Q: What does HSE06 give for Ag2CdSiSe2S2 (C2)?
A: The complexity factor of the holes in HSE06 is 2.2, the hole mass in HSE06, in the lightest direction is 0.67 mₑ, the hole mass in HSE06, in the heaviest direction is 7.93 mₑ, the least vertical distance from the holes' band to the next, near its edge, in HSE06 is 0.08 eV, the assured complexity factor of the holes in HSE06 is 2.2 and the assured density-of-states mass of the holes in HSE06 is 1.69 mₑ.